| compound | case | method | remark | result |
|---|---|---|---|---|
| gaseous Ru(CH3CH2O)F4 | - | ωB97M-V//ωB97X-D3(BJ) | - | ground-state spin multiplicity 4 |
| gaseous MoO(OOH)Cl2 | - | ωB97M-V//ωB97X-D3(BJ) | - | ground-state spin multiplicity 2 |
| gaseous IrHCl3I | - | ωB97M-V//ωB97X-D3(BJ) | - | ground-state spin multiplicity 3 |
| gaseous Co(OAc)3⁺ | cation of: tris(acetato)cobalt | ωB97M-V//ωB97X-D3(BJ) | - | spin multiplicity of the ground state 2 |
| gaseous PdCp2 | name: bis(cyclopentadienyl)palladium | ωB97M-V//ωB97X-D3(BJ) | a ground state's spin is unsure | spin multiplicity of the ground state 3 |
| gaseous W(CO)4(PMe3)⁺ | cation of: tetracarbonyl(trimethylphosphine)tungsten | ωB97M-V//ωB97X-D3(BJ) | - | spin multiplicity of the ground state 2 |